When initially clean ZrN(100) with 2.4 nm⁻² of N replaced, each by 2 O (0.84 nm² cell) is calculated with rev-vdW-DF2//r2SCAN+rVV10 (remark: a rebuilt layer, which a real surface needn't reach), the work function is 3.56 eV and the Δφ vs. the unmodified surface is 0.84 eV. When an unsupported 0.8-nm-thick nanosheet with (11-20) faces, made of Ni-Al compound Ni2Al3 (No. 164) (4 atomic layers) is calculated with RPBE on rescaled r2SCAN geometries (remark: this method missed its lab check on elements' work functions), the work function is 4.54 eV. When a free-standing 1.19 nm thick (111) film of Au (Fm-3m) (5 atomic layers, with 6.8 N atoms/nm² adsorbed in an ordered layer on the top face) is calculated with r²SCAN (remark: this method missed its lab check on elements' work functions; the adsorbed layer is unstable against desorbing as molecules), the (Φ_top + Φ_bottom)/2 is 5.65 eV. When an adlayer of atomic O on Al-terminated D023-ZrAl3(110) (1.47 nm² cell) is calculated with rev-vdW-DF2 (remark: the surface itself rearranges; at best metastable in rev-vdW-DF2; lies above a mixture of thinner and denser layers in rev-vdW-DF2), the work function for an areal density of 10.2 adsorbates per nm² is 4.98 eV, the mean net charge per adsorbate from Bader analysis, coverage 10.2 per nm² is -1.67 e, the work function for an areal density of 14.3 adsorbates per nm² is 4.92 eV and the mean net charge per adsorbate from Bader analysis, coverage 14.3 per nm² is -1.65 e.